| compound | case | functional | remark | segregation energy at the most favorable segregation site, referenced to the lowest-energy bulk Ru site (negative means segregation is favorable) [eV] |
|---|---|---|---|---|
| C at the (10-11)[1-210] symmetric tilt grain boundary in hcp Ru | 1.52 solute atoms per nm² | DFT-PBEsol | the same calculation in r2SCAN missed its lab check | -0.45 |